Simulation summary

| Formula | Symmetry | System | Method | Remark | Result |
|---|---|---|---|---|---|
| tetragonal ordered In<sub>0.5</sub>Al<sub>0.5</sub>P | P-4m2, tetragonal | point defect Rh<sub>In</sub> | HSE06 hybrid DFT | - | Rh–P nearest-neighbour bond length for charge -1 2.31 Å; Rh dopant offset from the lattice site at q = -1 0.02 Å; Rh–P nearest-neighbour bond length for charge -2 2.36 Å; Rh dopant offset from the lattice site at q = -2 0.03 Å |
| otherwise hydrogen-terminated Si(001) 2x1 surface | - | reaction SiH3Cl(g) → SiH2Cl* + H* (dissociative adsorption) at neighbouring atoms of two dimers in one row (bare Si and bare Si), surface cell area 2.36 nm² | r2SCAN+rVV10 | - | zero-point energy correction to the activation energy from the adsorbed state -0.03 eV; ZPE correction to the transition state energy, referenced to the separated reactants -0.02 eV; change in zero-point energy on adsorption, before reaction 0.01 eV; ZPE contribution to the overall reaction energy, from the separated reactants to the product 0.04 eV |
| alpha-alumina | - | point defect As<sub>Al</sub>, M<sub>tot</sub> = 1 μ_B at q = -1, M<sub>tot</sub> = 0 μ_B at q = -2 | r2SCAN meta-GGA | such barriers missed their lab check, and real ones can be far lower | classical e⁻ capture barrier (CCD curve crossing, q<sub>initial</sub> = -1) 0.00 eV; electron capture barrier from Marcus theory (initial charge state -1) 0.00 eV |
| (101) face of alpha-cristobalite SiO<sub>2</sub> carrying 4.9 hydroxyls per square nanometre as single silanols | - | Cl atom (in C2H6ClO3Si; bonded to Si) of the adsorbed product of the step O-SiMe2Cl* + O3 → O-SiMeCl(OOOMe)* (earlier: SiMe2Cl2 binds at O-H and loses Cl as HCl), θ = 0.61 nm⁻² | r2SCAN+rVV10 | the product may have lower forms | length of the Cl–Si bond 2.04 Å; height h above the top non-H atom of the adsorbate-free slab 1.5 Å |
| hydroxyl-terminated monoclinic HfO<sub>2</sub>(-111) with 2.3 terminal and 2.3 bridged OH per nm² | - | band of the Al-O stretch of O bonded to Al and two Hf (mixed with the skeletal bend at Hf bonded to six O; one mode per cell) at the reacting site after the step O-H* + AlEt3 → O-AlEt2* + C2H6, 1.3 nm² supercell | DFT (PBEsol) | such values missed their lab check in r2SCAN+rVV10; the product may have lower forms | vibrational frequency in the harmonic approximation 743 cm^-1 |
| O interstitial near the amorphous HfO<sub>2</sub>/amorphous In<sub>2</sub>O<sub>3</sub> interface | - | 6.8 Å from interface 1 in a-In<sub>2</sub>O<sub>3</sub>, coordinated by 1 In and 2 O in the +2 charge state and by 4 In in the -2 charge state | HSE06 hybrid DFT | one site in one model; one charge is only metastable; the glass itself may hold the carrier; includes a wider rearrangement of the stack; the defect moves or rebonds away from this site; not converged with the cell's size; its depth differs with its charge; this method missed its lab check; includes rebonding | energy of the vertical -1 → 0 charge transition level measured from the valence band edge of amorphous In<sub>2</sub>O<sub>3</sub> 0.07 eV; reorganisation energy released in charge state 0 after vertical charge transition from -1 2.84 eV; mass-weighted atomic displacement on charge capture or emission, ΔQ (0/-1) 22.8 amu^½ Å |
| Au | Fm-3m | Cu on Au's site | RPBE on r2SCAN geometries | not checked against measurements | E<sub>sol</sub>(Cu) vs. bulk Cu -0.04 eV |
| ferroelectric o-phase (Pca21) Hf<sub>0.5</sub>Zr<sub>0.5</sub>O<sub>2</sub> (001) layer between two grounded Ti-terminated TiN (111) contacts | - | 8 cation planes thick, ordered alloy, rock-salt TiN strained to fit the film, abrupt single-domain model, polarization counted from cubic fluorite, polarized from bottom to top, with one added O atom between cation planes 5 and 6 from the bottom, one per 79 Å², neutral cell | PBEsol on r2SCAN+rVV10 geometries | not checked against measurements; the added atom left the layer that it was put in; the film became distorted at an interface | formation energy of the inserted oxygen atom relative to O<sub>2</sub> at 0 K, uncorrected -4.35 eV |